Computed values

formula  space group  method  ε2^inter(0.5 eV)  ε2^inter(0.75 eV)  ε2^inter(1 eV)  ε2^inter(1.25 eV)  ε2^inter(1.5 eV)  ε2^inter(2 eV)
In₄LaSr  Imm2  DFT-r2SCAN  61  37  36  26  27  22